DFT results

We ran rev-vdW-DF2 on monoclinic ThI3F [C2/m] and found that its net spin moment is 0.00 μB/atom.

We ran r²SCAN on orthorhombic LiIrO3 [Fddd] (remark: the magnetic order is undecided) and found that its site magnetic moment (max.) is 0.79 μB, its net magnetization is 0.42 T, its Fermi-level spin polarization magnitude is 79 % and its min(E_non-FM) − E_FM is 4 meV per magnetic atom.

When cubic Cs2WSe4 [Fd-3m] is calculated with HSE06, the theoretical energy gap is 3.09 eV.

When monoclinic CaLa2ZrO6 [P2_1/c] is calculated with r²SCAN, the atomic volume is 14.6 A^3/atom.